DFT results

With RPBE at r2SCAN's lattice, we obtain for N_O in alpha-Al2O3 in R-3c (charge +3, C1 symmetry, local vibrational mode: the only one) (remark: its lab check passed, but had no case like this; the structure may be metastable in r2SCAN; may lie within the host's longitudinal optical band) a harm. freq. of 865 cm^-1.